Simulation summary

compound	symmetry	method	result
Ta3Ti	#123	DFT (r2SCAN)	imaginary part of the dielectric constant due to interband transitions at 3 eV 15; imaginary part of the dielectric constant due to interband transitions at 5 eV 17
La6Mg5Al	Cmmm	DFT (r2SCAN)	real permittivity ε′ at 633 nm -8.2; dielectric loss factor ε″ at 633 nm wavelength 21
CdAgLaAs2	#156	DFT (r2SCAN)	average net Bader charge per La atom 1.67 e; average net Bader charge per Ag atom 0.03 e; average net Bader charge per Cd atom 0.54 e; average net Bader charge per As atom -1.12 e
Al4GaPt3Sr2	#115	DFT (r2SCAN)	ħω_p 4.80 eV; square root of the mean-square Fermi velocity 5.97 ×10⁵ m/s; electrical resistivity times electron MFP 13.3 ×10⁻¹⁶ Ω m²; lowest Drude plasma frequency 2.90 eV; maximum plasma frequency 5.50 eV; resistivity–mean free path product along the best axis 10.1 ×10⁻¹⁶ Ω m²
C4H4BrCsN2O3	P21/c	r2SCAN+rVV10	shear modulus 8.1 GPa; Young's modulus 20.7 GPa; Poisson ratio 0.27; crystal density 2.76 g/cc; modulus of hydrostatic compression 13.2 GPa; universal anisotropy factor A_U 1.2
Na2(HPO3F)2·5H2O	#15	r2SCAN with spin–orbit coupling	valence-band spin-splitting energy 0.00 meV; valence-band spin-splitting coefficient α 0.00 eV Å; spin-splitting energy ΔE (CB) 0.00 meV; linear spin-splitting coefficient of the conduction band 0.00 eV Å
InMgCa	#129	DFT (r2SCAN)	V_zz(Ca) 0.08 ×10²¹ V/m²; EFG asymmetry parameter η at the Ca site 0.00; magnitude of e²qQ/h at the Ca site 0.075 MHz; Ca NQR frequency ν_NQR (highest line) 0.016 MHz; V_zz(Mg) -0.56 ×10²¹ V/m²; EFG asymmetry parameter η at the Mg site 0.00
IrMn2S6	#2	r2SCAN+rVV10	stiffness coefficient c45 -0.1 GPa; stiffness coefficient c46 0.0 GPa; stiffness coefficient c56 21.8 GPa